Computed values

Compound	Space group	System	Method	Remark	Result
cleavage of the SnBr3–F bond in gas-phase SnFBr3	-	-	CCSD(T)//ωB97X-D3(BJ)	not checked against measurements	BDE at 0 K 4.63 eV
bare C54-TiSi2(001)	-	tetrakis(dimethylamido)hafnium adsorbed on a full inhibitor layer of trimethoxy(propyl)silane (bound by Si(nPr)(OMe)3 → SiC5H13O2* + CH3O*; 1.3 per nm²), 1.57 nm² cell	optB88-vdW//r²SCAN+rVV10	not checked against measurements; the slab has a lower form	adsorption energy for molecular (undissociated) adsorption, negative if favorable -1.02 eV
monoclinic HfO2	P21/c, No. 14	Sc_Hf–H_i complex, total magnetic moment 1 μB for q = -1 and 0 μB for q = -2	HISS	one charge is never the lowest (negative U); the pair isn't bound at some charges; one vibration describes it poorly; the carrier changes its orbital on the way; such barriers missed their lab check, and real ones can be far lower	Marcus activation energy for electron capture by the defect in charge state -1 0.00 eV
bare α-quartz SiO2(0001), closed by siloxane bridges	-	band of the symmetric C-H stretch of CH3 bonded to C (4 modes per cell) at the reacting site after the step Hf(NEtMe)4 → Hf(NEtMe)3* + NEtMe*, simulation cell of 1.4 nm²	r²SCAN+rVV10	such values missed their lab check in r2SCAN+rVV10; the product may have lower forms	ω_harm (intensity-weighted mean) 3016 cm-1; 0→1 transition wavenumber (Morse oscillator estimate) 2887 cm-1; harmonic frequency ω of the deuterated analog (D for H) 2166 cm-1
superlattice of alternating (100) layers of anatase TiO2 and HfO2	-	(m, n) = (1, 1) cation layers, stress σ = 0, space group P21/m	r²SCAN+rVV10	not checked against measurements	effective coordination number (ECN) of titanium 5.7; max. Ti displacement from ideal site 0.17 angstrom; max. O displacement from ideal site 0.25 angstrom
grain-boundary diffusion of Ir vacancies along the Σ3 (112)[1-10] symmetric tilt boundary of CsCl-type IrAl	-	-	r2SCAN	not checked against measurements	diffusion barrier along [1-10] 3.88 eV; diffusion barrier along [11-1] 4.09 eV; lowest activation energy for migration along the boundary minus that in the bulk -0.90 eV; migration barrier in the easiest direction minus the bulk's, plus the segregation energy -0.73 eV
the gas-phase dissociative ionization e⁻ + ZrCl2(NMe2) → ZrCl2⁺ + NMe2 + 2 e⁻	-	-	r²SCAN-D4//ωB97X-D3(BJ)	not checked against measurements	reaction threshold energy from thermochemistry at 0 K 11.16 eV
pair of neutral S and Xe atoms in vacuum	-	lowest-lying state found, unrestricted orbitals	scalar-relativistic r²SCAN	spin-contaminated, so the true ground state's may differ	N↑ − N↓ at 0.3 Å separation 2
amorphous InGaZnO4 with 6.9×10¹⁴ OH/cm²	-	reaction [C6H6N]* + MoO2Cl2 → Cl* + [C6H6N]MoO2Cl at a full inhibitor layer of aniline (bound by aniline + OH* → C6H6N* + H2O; 4.3 per nm²), cell footprint 1.16 nm², gas pressure set to 10 Pa	transition-state theory on HSE06-D3(BJ)//r²SCAN+rVV10	not checked against measurements; from a constrained structure, not a true saddle; one patch of a glass that a learned potential made; the slab has a lower form; with estimated vibrations	activation energy of the reaction from the adsorbed state, from the local Arrhenius slope at 400 °C 0.86 eV; lg(k/s⁻¹) for the reaction starting from the adsorbed state, 400 °C 6.2; base-10 logarithm of the reverse rate coefficient in s⁻¹ at 400 °C 4.2; log10 of the reaction probability per impingement at T = 400 °C -5.8
MeSO3H adsorbed on Si(100)-(2×1), with one Cl on each dimer atom	-	adsorbed without dissociation, 0.85/nm²	r²SCAN+rVV10	-	adsorption-induced deformation energy of the surface 0.00 eV; deformation energy of the adsorbate 0.01 eV; interaction energy of the deformed adsorbate and surface -0.33 eV; E_c^nl contribution to E_ads -0.17 eV
bare W(110) slab	-	hexafluoroacetylacetone (enol) adsorbed, supercell area of 1.13 nm²	rev-vdW-DF2//r²SCAN+rVV10	this method missed its lab check on desorption	adsorption energy for molecular (undissociated) adsorption, negative if favorable -3.19 eV
beta-Si3N4	P63/m	P on Si's site next to a vacancy of N, charge 0, on the N site with 3 Si at 1.73 to 1.74 Å, atom: N with 1 P at 1.72 Å and 2 Si at 1.74 to 1.76 Å, 1.7 Å from the defect	r²SCAN ΔSCF	such values missed their lab check	N 1s XPS chemical shift vs. the equivalent site in the defect-free crystal 0.34 eV; N 1s binding energy minus its site-averaged value in the defect-free lattice 0.44 eV; initial-state component of the nitrogen 1s XPS chemical shift, referenced to the same crystallographic site in the defect-free host 0.57 eV; final-state relaxation contribution to the N 1s BE shift from the perfect-lattice value at the same site -0.23 eV
gas-phase EI fragmentation As(SiH3)2 + e⁻ → [As(SiH3)]⁺ (rearrangement ion) + SiH3 + 2e⁻	-	-	PBE0-D3(BJ)//ωB97X-D3(BJ)	not checked against measurements	reaction threshold energy from thermochemistry at 0 K 10.94 eV
gas-phase dissociation Si(OMe)3(StBu) → Si(OMe)3 + StBu	-	-	r²SCAN-D4//ωB97X-D3(BJ)	not checked against measurements	BDE at 0 K 3.85 eV
NiPdTe	Pnma, No. 62	r²SCAN geometry, b < c < a setting	PBEsol	-	⟨v_F⟩ 4.35 ×10⁵ m/s
Si substituting for Mo at the coincidence interface of tetragonal MoSi2(110) with N-terminated wurtzite AlN(000-1)	-	single antisite per 0.71 nm², domain-matched 4:9 in surface cells, rotated 0.1°, residual strain of -2.8% and -3.1% in the AlN	r2SCAN	this method missed its lab check; an idealized interface, with no sites tried inside the AlN; the conductor would break within itself first; the fracture surfaces are metastable; includes a transfer of charge that parted faces wouldn't have	change in work of separation per antisite atom from the Rice–Wang model, antisite on the AlN fracture surface, negative for embrittlement -5.17 eV; change in work of separation normalized by interface area, antisite atom on the AlN fracture surface -1.17 J/m^2